hexagonal ZrMoTe4 (space group P-6m2, hexagonal) (+3% biaxial strain in the (0001) plane) was studied in LDA, where its energy relative to the unstrained cell equals 16.34 meV/atom and its mean in-plane stress, positive in tension equals 3.341 GPa. Within PBE, orthorhombic YScInN3 (space group Imm2, orthorhombic) (remark: doubtful) is found to have a hole mass (harmonic mean over directions) of 0.646 m_e. hexagonal Co4InBi (space group P-6m2, hexagonal) (at 3 GPa) was studied in SCAN (remark: doubtful: the run may have ended in a false, metastable or unconverged electronic or spin state), where its density of states within about 0.2 eV of the Fermi level equals 1.419 states/eV per atom, its spin polarisation near the Fermi level equals -77.28 % and its largest spin moment on one atom equals 1.747 μB. Within PBE, B2 TiCo (space group Pm-3m) is found to have a lattice constant a of 2.981 Å, a density of 6.696 g/cm³ and a mean distance to the nearest neighbour of 2.582 Å. In experiments on it, a = 2.986 Å (CsCl type).